crystal	system	functional	remark	ε(+2/+1) − E_VBM, a-HfO2 [eV]	ε(+1/0) − E_VBM, a-HfO2 [eV]
missing O atom near the interface of amorphous HfO2 with amorphous SiO2	5.5 Å into the a-SiO2 from interface 1	TASK	one site in one model; a metastable level in HSE06; the same calculation in HSE06 missed its lab check	1.74	0.20